| crystal | system | functional | remark | result |
|---|---|---|---|---|
| InGaZnO₄ quenched into the amorphous state at 3 K ps⁻¹ | Ga atom (neighbours O at 1.81, 1.93, 1.97, 1.98 and 2.00 Å; nearest metal Zn at 3.09 Å; 3.71 Å from the defect) at interstitial H (charge +1; as a hydroxyl; nearest metals Zn at 2.4 Å, Zn at 2.5 Å, In at 2.7 Å, Ga at 2.7 Å and Zn at 2.8 Å) | r2SCAN | not checked against measurements; a learned potential made the glass; includes a lasting rearrangement of the glass; without the cell's charged background, about 0.2 eV higher per unit of positive charge; with the core hole its sign may differ | Ga 1s binding energy shift in the initial-state approximation, relative to the Ga mean in the pristine film -0.52 eV; initial-state chemical shift of the Ga 1s XPS binding energy from the same atom's defect-free value -0.27 eV |
| Ru(0001), with a quarter layer of O in hcp hollows (2×2) | surface Ru atom (bonded to 9 Ru, and to I of the adsorbate; 1.2 Å below the adsorbate-free surface's top heavy atom) beside intact adsorbed SiH2I2, coverage 0.99 per nm² | PBEsol ΔSCF on r2SCAN+rVV10 geometries | its lab check passed, but had no case like this; at best metastable, as a reacted form is lower | EB(Ru 3d5/2) (EF = 0, calibrated to one experimental line) 279.64 eV; ΔBE(Ru 3d5/2) vs. the substrate peak -0.35 eV |
| one added water molecule (whole or as two hydroxyls) in amorphous Ga-Zn oxide (Ga:Zn = 1:2) | charge 0, as two hydroxyls, with O bonded to Ga at 1.92 Å, Zn at 2.13 Å, Zn at 2.16 Å, and O bonded to Ga at 1.86 Å, Zn at 2.16 Å | r2SCAN | a learned potential made the glass | highest local vibrational mode frequency of the defect (harmonic, frozen host) 3452 cm^-1; average Bader charge of those O atoms -1.29 e |
| acetone adsorbed on amorphous SiO2 with 4.1 OH per nm² | coverage 0.69 per nm², reacted: its O on 1 Si, 1 of its C on 1 O, inserted into a surface bond, and in the surface 1 Si-O bond opened | r2SCAN+rVV10 | this method missed its lab check; one small patch, and a learned potential made the glass; the surface is metastable, as it has a lower form; other products may be lower | reaction energy for chemisorption from the gas, with reaction at the surface (negative = exothermic) -1.30 eV |